PET-OMat-S (machine-learned potential) gives SnZrPb₂O₆ in P4mm, #99 (67% unlike-species pairs, P4mm ordering) an E − E(I4mm ordering) of 6.641 meV per atom.

DFT-PBEsol predicts that CdS in P6₃mc, #186 (+0.75% strain applied along the [0001] axis) has an a of 4.105 Å, a c of 27.05 Å, a density ρ of 4.862 g/cm3, an average nearest-neighbour interatomic distance of 2.520 Å, a minimum first-shell distance around S of 2.520 Å and a maximum first-shell bond length around sulfur of 2.524 Å. In the lab, unstrained CdS (phase not stated) shows a density of 4.82 g/cm³ (single crystal, hexagonal, class 6mm).